Compound, Symmetry, Case, Theory, Curie temperature by the fit to orders [K], experimental value
FeVO3, R-3, transition: Curie, "r2SCAN+U fit to orders, Monte Carlo", 546, "FeVO3 (phase not stated): Curie temperature = 445 K (approximate; small spontaneous net moment vanishes, vibrating coil magnetometer)"
MgCr3Te6, P-31m, transition: Curie, "r2SCAN fit to orders, Monte Carlo", 478, -
KCrSe2, Fd-3m, -, "r2SCAN+rVV10 fit to orders, Monte Carlo", 279, -
Cd3CoCr8S16, P63mc, transition: Curie, "r2SCAN fit to orders, Monte Carlo", 281, -